formula, system, theory, remark, stable charge across the gap of ZnO [e]
O vacancy near the a-Al₂O₃/ZnO(11-20) interface, "site in the amorphous Al₂O₃ film, 1.7 Å off interface 1, CN = 3 (Al)", HISS, one site in one model; shallow levels aren't counted; a nearby site is lower; a lower state of another sort isn't counted; a lower structure may be missing, 2